r2SCAN+rVV10 predicts that the reaction NH3(g) → NH2* + H* (dissociative adsorption; NH2 goes to the Al rest atom and H to the Al adatom) at an adatom and the nearest rest atom (bare Al and bare Al) on clean AlN(0001)-2×2 with Al adatoms (1.00 nm² cell) has a TS bond length of the new N-Al bond of 1.86 angstrom, a TS bond length of the new H-Al bond of 1.92 angstrom, a TS bond length of the scissile N-H bond of 1.57 angstrom and a saddle-point imaginary-mode frequency (lower bound) of 1161 cm-1.